First-principles data

BaY3Ru (#51), (001) face, 6.6 Å thick film; HISS (remark: doubtful: it includes the strain energy of another functional's geometry); surface energy per unit area 0.5 J/m2
InSeO3F (#2), (001) face, 6.5 Å thick film; SevenNet-l3i5 (machine-learned potential); surface energy per unit area 0.2 J/m2
Sc5CO5 (#12), (100) face, 14.2 Å thick film; AM05 (remark: doubtful: it includes the strain energy of another functional's geometry); surface energy per unit area 2.5 J/m2
PbTe2 (#205), (001) face, 3.8 Å thick film; r2SCAN; surface energy per unit area 0.3 J/m2
MgVCo2 (#123), (110) face, 6.1 Å thick film; r2SCAN+rVV10 (remark: doubtful: it includes the strain energy of another functional's geometry); surface energy per unit area 2.4 J/m2
ZrTiGeSi3 (#5), (100) face, 4.3 Å thick film; LDA (remark: doubtful: it includes the strain energy of another functional's geometry); surface energy per unit area 1.7 J/m2
ThRhSb (#216), (110) face, 11.7 Å thick film; PBEsol; surface energy per unit area 1.3 J/m2
NdY3S6 (#11), (010) face, 5.9 Å thick film; PBEsol; surface energy per unit area 0.9 J/m2
BaO3 (#41), (010) face, 7.1 Å thick film; r2SCAN+D3(BJ); surface energy per unit area 0.5 J/m2
NbMoPt4 (Pmmm), (110) surface, 9.1 Å film; r2SCAN; surface energy per unit area 2.1 J/m2
Sc3Mo4 (I4/mmm), (100) surface, 6.3 Å film; AM05 (remark: doubtful: it includes the strain energy of another functional's geometry); surface energy per unit area 2.4 J/m2
Sr3Ir2Ga4 (#12), (010) face, 4.5 Å thick film; HSE12s (remark: doubtful: it includes the strain energy of another functional's geometry); surface energy per unit area 0.8 J/m2
RbLaSe2 (#166), (11-20) face, 8.8 Å thick film; PBEsol; surface energy per unit area 0.6 J/m2
ScSe (#187), (11-20) face, 9.0 Å thick film; PET-MAD-S 1.6 (machine-learned potential); surface energy per unit area 1.1 J/m2
PdCuAl2 (#225), (110) face, 12.7 Å thick film; HSE06 (remark: doubtful: it includes the strain energy of another functional's geometry); surface energy per unit area 1.2 J/m2
Au5Zn4Al (P4/mmm), (110) surface, 8.9 Å film; WC (remark: doubtful: it includes the strain energy of another functional's geometry); surface energy per unit area 1.3 J/m2
Ga2SbS4 (#87), (100) face, 10.8 Å thick film; rMS-RPBEl (remark: doubtful: it includes the strain energy of another functional's geometry); surface energy per unit area 0.1 J/m2
Ag2CrGaF8 (Cmmm), (010) surface, 11.4 Å film; HSE06; surface energy per unit area 0.1 J/m2
La3Ni2N3P2 (#139), (100) face, 3.8 Å thick film; r2SCAN+rVV10; surface energy per unit area 1.4 J/m2
Ag4SnSb (#123), (110) face, 7.8 Å thick film; PET-OMAD-S (machine-learned potential); surface energy per unit area 0.5 J/m2
CsKS (#129), (100) face, 10.1 Å thick film; HSE06; surface energy per unit area 0.2 J/m2
BaCaZnP2 (#36), (100) face, 6.3 Å thick film; optPBE-vdW (remark: doubtful: it includes the strain energy of another functional's geometry); surface energy per unit area 1.0 J/m2
CsCu5Se3 (Pmma), (100) surface, 14.9 Å film; r2SCAN; surface energy per unit area 0.5 J/m2
BaMgAsF (P4/nmm), (100) surface, 8.7 Å film; PBEsol; surface energy per unit area 0.8 J/m2